Crystal & Space group & Case & Theory & Remark & Result \\
\hline
Cu2Ba3Si4 & #12 & (110)-oriented surface, 7.7 Å film & WC & - & density of states within about 0.2 eV of the Fermi level 0.629 states/eV per atom \\
La3IrAu & Cmcm & (100) surface, 8.3 Å film & r2SCAN & - & density of states within about 0.2 eV of the Fermi level 0.980 states/eV per atom \\
Nb2WCrC2 & P4mm & (110) surface, 8.9 Å film & r2SCAN & - & work function 4.44 eV \\
Sc4CP2 & #55 & (010)-oriented surface, 10.3 Å film & vdW-DF3-opt2 & doubtful: it includes the strain energy of another functional's geometry & surface energy 1.82 J/m2 \\
Fr2NiCl6 & Fm-3m & - & PBEsol & doubtful & static permittivity 6.0 \\
InGaAlAs3 & P3m1 & - & PBEsol & without LO-TO splitting & top optical phonon 355 cm-1 \\
Al3MoW2N6 & #156 & In substituting for Mo, 1 in 4 & PBEsol & doubtful: the cells may differ in a second way, such as a distortion that only some of them made, so their differences needn't come from the stated change & density of states within about 0.4 eV of the Fermi level 0.397 states/eV per atom; spin polarisation near the Fermi level -2.03 %; net spin moment of the cell 1.423 μB; largest spin moment on one atom 0.191 μB \\
Ni2Mn3 & #123 & (101)-oriented surface, 10.8 Å film & HSEsol & doubtful: it includes the strain energy of another functional's geometry & surface energy 1.83 J/m2 \\
AuPd3Fe2 & #123 & - & HSE06 & doubtful: it includes the strain energy of another functional's geometry & energy of formation -0.31 eV/atom \\
BaOsCoO6 & P312 & - & PBEsol & doubtful: the gap is so narrow that the bands may be inverted & hole mass (harmonic mean over directions) 6.131 m_e \\
NiCo2W & - & (100)-oriented film, about 9 Å thick ({110} on the underlying tetragonal axes) & PBEsol & - & work function 4.91 eV \\
Ge8S3Se3Te2 & Cm & sheet, 1 layer & r2SCAN+rVV10 & - & energy of formation -0.12 eV/atom \\
IrYGe & #62 & (110)-oriented surface, 7.2 Å film & optB88-vdW & - & density of states within about 0.2 eV of the Fermi level 0.601 states/eV per atom \\
SiGe & Pmm2 & Co substituting for Si (site 3 of 5), 1 in 16 & PBEsol & - & substitution energy 1.36 eV \\
Sc2GeTe & R3m & (11-20) surface, 4.0 Å film & PBEsol & - & ionization energy 4.10 eV \\
MoPt2-type Pt2W & - & - & PBEsol & - & density of states within about 0.2 eV of the Fermi level 0.548 states/eV per atom; mean Fermi velocity 5.702 10⁵ m/s \\
Sn3Rh4As & #6 & Ni substituting for Rh (next to 1 As, 2 Rh and 5 Sn), 1 in 16 & PBEsol & - & substitution energy 0.37 eV \\
LaKSiSe4 & #4 & neutral missing La atom, 28-atom cell & optB88-vdW & doubtful & net spin moment of the cell 0.224 μB; largest spin moment on one atom 0.033 μB \\
Ga2TeSe & P3m1 & sheet, 3 layers & MS2 & doubtful: the run may have ended in a false, metastable or unconverged electronic or spin state & ionization energy 4.79 eV \\
CuNi5 & #123 & - & r2SCAN & - & volume 10.7 Å³/atom \\
Sn2GeC & #12 & - & SG4 & - & calculated band gap 0.00 eV \\
Ni6BSn2 & #225 & - & PBEsol & - & energy of formation -0.28 eV/atom \\
Al2Cu4Y & #139 & Ni substituting for Cu, 1 in 16 & mBEEF & - & density of states within about 0.4 eV of the Fermi level 0.372 states/eV per atom \\
ZnLiRbO2 & #12 & (110)-oriented surface, 12.7 Å film & r2SCAN+D3(BJ) & - & electron affinity 1.29 eV \\